DFT results

formula & case & functional & remark & result \\
\hline
amorphous Si3N4 with 4.3 NH2 and 4.3 NH per nm² & surface N atom (bonded to H and Si, and to Si of the adsorbate; 1.1 Å below the adsorbate-free surface's top heavy atom) beside intact adsorbed SiCl4, coverage 0.86 per nm² & r2SCAN on r2SCAN+rVV10 geometries & one small patch, and a learned potential made the glass; the surface is metastable, as it has a lower form; a bond of the surface opens & Bader charge of N (ground state) -1.96 e; Bader charge of N (with the core hole, counting its charge) -1.58 e \\
non-crystalline SiO$_{2}$ carrying 4.1 OH per nm² of surface & N atom (in a molecule with no bond to the surface; bonded to 3 H; accepting an H bond from O, donating an H bond to O) of intact adsorbed NH3, coverage 0.69 × 10¹⁴ cm⁻² & r2SCAN on r2SCAN+rVV10 geometries & one small patch, and a learned potential made the glass; the surface is metastable, as it has a lower form & Bader charge of N (ground state) -1.24 e; Bader charge of N (with the core hole, counting its charge) -1.25 e; adsorbate's gain of Bader electrons with the core hole (which overstates the charge transfer) 0.14 \\
aluminum nitride (AlN) & H-Mg pair (H$_{\mathrm{i}}$–Mg$_{\mathrm{Al}}$), charge 0, atom: N with 3 Al at 1.84 to 1.85 Å and 1 Mg at 2.01 Å, 2.0 Å from the defect & r²SCAN & - & Bader charge of N (ground state) -2.37 e; change in the Bader charge of N (from the perfect crystal) 0.03 e \\
gallium nitride (GaN) & H-P pair (H$_{\mathrm{i}}$–P$_{\mathrm{N}}$), charge state -1 & r²SCAN & - & Bader charge of N (mean over 3 atoms 3.7 Å from the defect's centre) -1.60 e; Bader charge of Ga (one atom 4.4 Å from the defect's centre) 1.61 e \\